Computed values

rhombohedral ScLaPS (R3m), on the lattice of LaYPS / PBEsol / electrical resistivity at 300 K 22.2 μΩ-cm
tetragonal Zn$_2$Mg$_2$Sr (I4/mmm) / r²SCAN / electrical resistivity at 300 K 10.2 μΩ-cm
tetragonal HfSc$_4$Mg$_3$ (P4/mmm) / r²SCAN / electrical resistivity at 300 K 46.8 μΩ-cm
SrMgZrPt2 (I-4m2), on the lattice of SrMgTiPt2 / PBEsol / electrical resistivity at 300 K 53.4 μΩ-cm
cubic Ag$_3$Pt (Pm-3m) / PBEsol / electrical resistivity at 300 K 2.8 μΩ-cm
cubic ZnIrHfMg (F-43m) / PBEsol / electrical resistivity at 300 K 28.5 μΩ-cm
hexagonal Hf$_4$N$_2$AsTe (P-6m2) / PBEsol / electrical resistivity at 300 K 30.1 μΩ-cm
Ca2Cu3Ga (Cm) / PBEsol / electrical resistivity at 300 K 29.7 μΩ-cm